{"formula": "Ca₂MnSbO₆", "sg": "C2/m, no. 12", "xc": "AK13", "remark": "not the ground state", "electron effective mass [m_e]": 1.34}
{"formula": "MgCo6GaC2", "sg": "Fm-3m", "case": "+3% uniaxial strain along [111]", "xc": "PET-OMat-S (machine-learned potential)", "energy relative to the unstrained cell [meV/atom]": 6.476, "uniaxial stress, positive in tension [GPa]": 6.517}
{"formula": "FeB", "sg": "Pnma, no. 62", "xc": "PBEsol+DMFT", "largest lasting moment of a d shell in the paramagnet [μB]": 0.811, "largest instantaneous moment of a d shell [μB]": 1.846, "mass enhancement of the quasiparticles": 2.208}
{"formula": "3R-MoSe₂", "case": "uniaxially strained by +1% along [0001]", "experiment": "MoSe2 (phase not stated): hole mass 0.75 m_e (monolayer, spin-resolved, heavier of two spin-split valence bands)", "xc": "vdW-DF-cx", "hole mass (harmonic mean over directions) [m_e]": 1.036}
{"formula": "Pb₂Mg₆Se₇S", "sg": "Cm, no. 8", "xc": "DFT-HSE06", "volume [Å³/atom]": 22.4}
{"formula": "Y3ZrRh4", "sg": "P4/mmm", "xc": "PET-OMAD-S (machine-learned potential)", "bulk modulus [GPa]": 121}
{"formula": "CaAg2", "sg": "Imma", "case": "+2% biaxial strain in the (001) plane, other dimensions held", "xc": "DFT-PBEsol", "density of states within about 0.2 eV of the Fermi level [states/eV per atom]": 0.387, "energy relative to the unstrained cell [meV/atom]": 6.132, "mean in-plane stress, positive in tension [GPa]": 2.154}
{"formula": "AsSb2Se4", "sg": "R-3m", "xc": "DFT-HSE06", "computed band gap [eV]": 0.00}
{"formula": "IrSiP", "sg": "Pmn2₁, no. 31", "xc": "DFT-r2SCAN", "longest distance from Si to its first shell of neighbours [Å]": 2.460}
{"formula": "LaInS₂", "sg": "R-3m, no. 166", "xc": "DFT-r2SCAN", "computed smallest direct gap [eV]": 2.316}
{"formula": "GdAgOTe", "sg": "P4/nmm, no. 129", "xc": "DFT-r2SCAN", "lowest optical phonon at the zone centre (negative if imaginary) [cm⁻¹]": 39.89}
{"formula": "Ni₂CoGaO₆", "sg": "R3, no. 146", "case": "+3% biaxial strain parallel to (0001), zero out-of-plane strain", "xc": "DFT-HSE06", "magnetic moment [μB/atom]": 0.20}
{"formula": "Co₂PbF₁₀", "sg": "C2, no. 5", "xc": "PBE+U", "volume [Å³/atom]": 14.9}
{"formula": "La2MnIr3As4", "sg": "P-4m2", "xc": "DFT-HSE06", "computed band gap [eV]": 0.00}
{"formula": "In₂CrO₆", "sg": "I-42m, no. 121", "xc": "DFT-r2SCAN", "bulk modulus [GPa]": 154}
{"formula": "KCd₂Hg₂Sb₃", "sg": "R-3m, no. 166", "xc": "PET-MAD-S 1.6 (machine-learned potential)", "remark": "without LO-TO splitting", "highest zone-center phonon [cm-1]": 144}
{"formula": "MnAl₆", "sg": "Cmcm, no. 63", "xc": "DFT-HSE06", "volume [Å³/atom]": 15.0}
{"formula": "Ni₄Cu₅", "sg": "I4/mmm, no. 139", "xc": "HISS", "magnetic moment [μB/atom]": 0.42}
{"formula": "Pb₃Zn₄Te₇", "sg": "Cm, no. 8", "xc": "DFT-r2SCAN", "formation energy [eV/atom]": -0.41}
{"formula": "MgZn₂Cl₆", "sg": "C2/m, no. 12", "case": "in the MgMn₂Cl₆ lattice", "xc": "rVV10", "computed smallest direct gap [eV]": 3.736}
{"formula": "In₃PAs₂", "sg": "P-3m1, no. 164", "xc": "DFT-HSE06", "volume [Å³/atom]": 22.0}
{"formula": "Nb₂VS₂Se₄", "sg": "P3m1, no. 156", "xc": "rev-vdW-DF2", "formation energy [eV/atom]": -0.88}
{"formula": "FeAu3C6N6", "sg": "P-31m", "xc": "mBEEF", "remark": "doubtful: it includes the strain energy of another functional's geometry", "formation energy [eV/atom]": 0.37}
{"formula": "Ag₁₂InSn₂", "sg": "I4/m, no. 87", "xc": "TM", "density of states within about 0.4 eV of the Fermi level [states/eV per atom]": 0.274}